DFT results

CdSrCs2Cl6 (Fm-3m, no. 225); r2SCAN+D4 (remark: doubtful); hole effective mass (harmonic mean over directions) 1.850 m_e
Ga3AlO4F4 (P-6m2, no. 187); HSE06 hybrid DFT; hole effective mass (harmonic mean over directions) 2.329 m_e; GH 71.76 GPa; aggregate Young's modulus Y (VRH) 188.6 GPa; elastic stiffness coefficient c11 283.8 GPa; elastic stiffness coefficient c12 178.3 GPa; elastic stiffness coefficient c13 44.65 GPa